formula & system & theory & mixing energy relative to isostructural Pb2SSe and Pb2STe sheets [meV per atom] \\
\hline
Pb8S4Te3Se & sheet & DFT (r2SCAN) & 0.969 \\